DFT results

Crystal & System & Functional & Remark & C_Q (e²qQ/h) of ⁷¹Ga [MHz] & Asymmetry parameter of the nuclear quadrupole interaction \\
\hline
amorphous In-Ga-Zn oxide (In:Ga:Zn = 4:1:1) & Ga atom (bonded to 5 O; 3.79 Å from the defect) at an O vacancy holding one H (charge -1; as H on metal; the missing O was bonded to 2 In and 1 Ga; nearest metals In at 1.7 Å, In at 1.8 Å, In at 2.1 Å, In at 3.0 Å and In at 3.6 Å) & r2SCAN meta-GGA & such values missed their lab check; a learned potential made the glass; it may ionize in a larger cell; metals trap two of the electrons, and in HSE06 such forms are almost never as stable as charge +1 & -6.5 & 0.59 \\
amorphous In-Ga mixed oxide with a molar In-to-Ga ratio of 1:2 & Ga atom (bonded to 5 O; 3.70 Å from the defect) at an O vacancy (charge 0; the missing O was bonded to 2 In and 2 Ga; nearest metals Ga at 1.5 Å, In at 1.9 Å, In at 2.3 Å, Ga at 2.5 Å and Ga at 3.4 Å) & r2SCAN meta-GGA & such values missed their lab check; a learned potential made the glass; the sign means little, as η is near 1 & 9.3 & 0.91 \\